{"compound": "TaBa2LaO6", "space_group": "C2/m", "method": "HSE06@PBE", "calculated band gap [eV]": 5.4}
{"compound": "GeBiSbTe4", "space_group": "I-4m2", "method": "PBEsol", "remark": "without LO-TO splitting", "highest zone-center phonon [cm⁻¹]": 110}
{"compound": "InBSb2", "space_group": "R3m", "method": "LAK", "volume [Å³ per atom]": 28}
{"compound": "BN", "system": "2D sheet", "method": "GFN1-xTB (tight binding)", "mean in-plane Young's modulus of the sheet [N/m]": 261.4}